Computed values

compound  system  method  result
gaseous AuCl(NH3)⁺  doublet, cation of: amminechlorogold  ωB97X-D3(BJ)  Au-Cl distance 2.198 Å; Au-N distance 2.085 Å; Cl-Au-N angle 180 degrees
gaseous AuCl(PMe3)  -  PBE0-D3(BJ)  Au-Cl distance (centre to ligand) 2.263 Å; Au-P distance (centre to ligand) 2.222 Å; intrinsic atomic orbital charge on the central Au 0.29 e; Bader charge on the central Au 0.06 e
gaseous AuCl(N2)  -  PBE0-D3(BJ)  Au-Cl distance (centre to ligand) 2.202 Å; Au-N distance (centre to ligand) 1.949 Å; intrinsic atomic orbital charge on the central Au 0.49 e; Bader charge on the central Au 0.46 e